{"formula": "In4GaTe3Se2", "sg": "R-3m", "case": "(11-20) surface, 8.4 Å film", "xc": "HISS", "workfunction [eV]": 4.56}
{"formula": "CeCr₂CSi₂", "sg": "P4/mmm, No. 123", "case": "point defect Cr_Si⁰, cell size N_atoms = 24", "xc": "v2-sregTM", "mean density of states in a window of roughly ±0.4 eV centred on EF [states/eV per atom]": 1.167}